crystal & symmetry & system & functional & remark & result \\
\hline
PrSeBr & P21/c & wavelength: 200, thickness: 2000, diameter: 50, bias: 3, gap: HSE06, bands: semilocal & AMSET (on r2SCAN's bands) & - & electron drift mobility in the photodiode 12.4 cm²/(V s); photodiode hole mobility μ$_{h}$ 6.6 cm²/(V s) \\
strontium germanate & #2 & - & AMSET (on r2SCAN's bands) & - & electron drift mobility in the photodiode 32.2 cm²/(V s); photodiode hole mobility μ$_{h}$ 0.4 cm²/(V s) \\
Hg$_{3}$MoO$_{6}$ & #2 & wavelength: 250, thickness: 2000, diameter: 50, bias: 3, gap: HSE06, bands: semilocal & AMSET (on r2SCAN's bands) & - & electron drift mobility in the photodiode 11.7 cm²/(V s); photodiode hole mobility μ$_{h}$ 1.7 cm²/(V s) \\
LaTeI & #62 & wavelength: 193, thickness: 2000, diameter: 50, bias: 3, gap: HSE06, bands: hse06 & AMSET (on HSE06's bands) & - & electron drift mobility in the photodiode 27.6 cm²/(V s); photodiode hole mobility μ$_{h}$ 7.0 cm²/(V s) \\
bismuth metasilicate & #36 & - & AMSET (on r2SCAN's bands) & - & electron drift mobility in the photodiode 14.0 cm²/(V s); photodiode hole mobility μ$_{h}$ 4.1 cm²/(V s) \\
K2Cu2ThS4 & C2/m & - & AMSET (on HSE06's bands) & - & electron drift mobility in the photodiode 11.9 cm²/(V s); photodiode hole mobility μ$_{h}$ 7.4 cm²/(V s) \\
rutile germanium dioxide & #136 & - & AMSET (on HSE06's bands) & - & electron drift mobility in the photodiode 371.0 cm²/(V s); photodiode hole mobility μ$_{h}$ 39.8 cm²/(V s) \\
NaAg$_{3}$O$_{2}$ & #72 & wavelength: 355, thickness: 2000, diameter: 50, bias: 3, gap: HSE06, bands: semilocal, hole mobility: 1 & AMSET (on r2SCAN's bands) & with an input set by hand & electron drift mobility in the photodiode 21.7 cm²/(V s) \\
Hg$_{2}$TeO$_{5}$ & #33 & wavelength: 248, thickness: 2000, diameter: 50, bias: 3, gap: HSE06, bands: semilocal, electron mobility: 100, permittivity: 15 & a device simulation on DFT inputs & with an input set by hand & electron drift mobility in the photodiode 100.0 cm²/(V s) \\
HfTeO$_{5}$ & #15 & - & AMSET (on r2SCAN's bands) & - & electron drift mobility in the photodiode 50.3 cm²/(V s); photodiode hole mobility μ$_{h}$ 8.2 cm²/(V s) \\
YInSe$_{3}$ & #62 & wavelength: 850, thickness: 600, diameter: 5, bias: 1.2, gap: HSE06, bands: hse06 & AMSET (on HSE06's bands) & - & electron drift mobility in the photodiode 59.1 cm²/(V s); photodiode hole mobility μ$_{h}$ 8.8 cm²/(V s) \\
Sc2MoO6 & P321 & wavelength: 248, thickness: 2000, diameter: 50, bias: 3, gap: HSE06, bands: semilocal & AMSET (on r2SCAN's bands) & - & electron drift mobility in the photodiode 9.6 cm²/(V s); photodiode hole mobility μ$_{h}$ 4.5 cm²/(V s) \\
wurtzite-derived orthorhombic zinc tin nitride & #33 & wavelength: 248, thickness: 2000, diameter: 80, bias: 5, gap: HSE06, bands: hse06 & AMSET (on HSE06's bands) & - & electron drift mobility in the photodiode 2120.4 cm²/(V s); photodiode hole mobility μ$_{h}$ 59.5 cm²/(V s) \\
spinel cadmium aluminate & - & - & AMSET (on r2SCAN's bands) & - & electron drift mobility in the photodiode 243.6 cm²/(V s); photodiode hole mobility μ$_{h}$ 26.5 cm²/(V s) \\
terbium(III) sulfide & #62 & - & AMSET (on r2SCAN's bands) & - & electron drift mobility in the photodiode 66.0 cm²/(V s); photodiode hole mobility μ$_{h}$ 27.3 cm²/(V s) \\
Na$_{2}$Sn(BO$_{3}$)$_{2}$ & #148 & - & AMSET (on r2SCAN's bands) & - & electron drift mobility in the photodiode 33.6 cm²/(V s); photodiode hole mobility μ$_{h}$ 1.1 cm²/(V s) \\
BaLaCuSe$_{3}$ & #62 & - & AMSET (on r2SCAN's bands) & - & electron drift mobility in the photodiode 19.7 cm²/(V s); photodiode hole mobility μ$_{h}$ 7.2 cm²/(V s) \\
SbO(AsO4) & P212121 & - & AMSET (on r2SCAN's bands) & - & electron drift mobility in the photodiode 62.8 cm²/(V s); photodiode hole mobility μ$_{h}$ 1.6 cm²/(V s) \\
Ag$_{3}$CdI$_{3}$ & #12 & - & AMSET (on r2SCAN's bands) & - & electron drift mobility in the photodiode 53.0 cm²/(V s); photodiode hole mobility μ$_{h}$ 4.1 cm²/(V s) \\
AgPtO$_{2}$ & #10 & - & AMSET (on r2SCAN's bands) & - & electron drift mobility in the photodiode 29.7 cm²/(V s); photodiode hole mobility μ$_{h}$ 2.9 cm²/(V s) \\
matlockite-type samarium oxychloride & - & - & AMSET (on r2SCAN's bands) & - & electron drift mobility in the photodiode 24.9 cm²/(V s); photodiode hole mobility μ$_{h}$ 2.8 cm²/(V s) \\
SrBiO$_{3}$ & #14 & wavelength: 580, thickness: 500, diameter: 5, bias: 0, gap: G0W0, bands: semilocal & AMSET (on r2SCAN's bands) & - & electron drift mobility in the photodiode 70.5 cm²/(V s); photodiode hole mobility μ$_{h}$ 17.6 cm²/(V s) \\
Sb2AsS2 & C2/m & - & AMSET (on r2SCAN's bands) & - & electron drift mobility in the photodiode 138.3 cm²/(V s); photodiode hole mobility μ$_{h}$ 67.8 cm²/(V s) \\
InGeTe$_{3}$ & #148 & wavelength: 980, thickness: 1500, diameter: 20, bias: 2, gap: HSE06, bands: hse06 & AMSET (on HSE06's bands) & - & electron drift mobility in the photodiode 304.5 cm²/(V s); photodiode hole mobility μ$_{h}$ 203.1 cm²/(V s) \\